{"formula": "Hf3Ni2Re2Ti", "sg": "P-4m2, no. 115", "xc": "r2SCAN meta-GGA", "density [g/cm³]": 13.82, "cohesive energy [eV/atom]": 6.42, "states at Fermi level [per eV per atom]": 0.73}
{"formula": "F5LiPd2", "sg": "I4_1/amd, no. 141", "xc": "r2SCAN meta-GGA", "density [g/cm³]": 4.36, "energy above competing phases [meV/atom]": 97, "cohesive energy [eV/atom]": 3.53}
{"formula": "Lu2Fe2Ga11", "sg": "I4/mmm", "xc": "r2SCAN meta-GGA", "density [g/cm³]": 8.16, "energy above competing phases [meV/atom]": 95, "cohesive energy [eV/atom]": 3.52, "states at Fermi level [per eV per atom]": 0.41}
{"formula": "Cs3Mg2F7", "sg": "I4/mmm", "xc": "r2SCAN meta-GGA", "density [g/cm³]": 4.77, "energy above competing phases [meV/atom]": 31, "cohesive energy [eV/atom]": 4.35}